Formula & Symmetry & System & Functional & Remark & Surface energy [J/m²] \\
\hline
Cl$_{4}$PbSr & R-3m & (11-20) surface, 5.0 Å film & PET-OMAD-S (machine-learned potential) & - & 0.17 \\
Ca2Ge2Se3Te3 & Cm & (010) surface, 7.2 Å film & PET-OMAD-S (machine-learned potential) & - & 0.29 \\
GeNbScSi & Pmc2$_{1}$ & (010) surface, 5.2 Å film & MACE-MPA-0 (machine-learned potential) & - & 1.73 \\
C$_{2}$TaV & P4/mmm & (110) surface, 8.6 Å film & PBEsol & - & 1.60 \\
NbSi$_{6}$W$_{2}$ & C2/m & (100) surface, 11.9 Å film & PBEsol & doubtful: it includes the strain energy of another functional's geometry & 2.77 \\
HfS$_{4}$Sn & P2$_{1}$ & (100) surface, 6.2 Å film & PET-OMAD-S (machine-learned potential) & - & 0.25 \\
HfTiN2 & P4/mmm & (110) surface, 6.6 Å film & PBEsol & - & 1.54 \\
L12 Fe$_{3}$Pd & Pm-3m & (111) surface, 4.2 Å film & PBEsol & - & 2.16 \\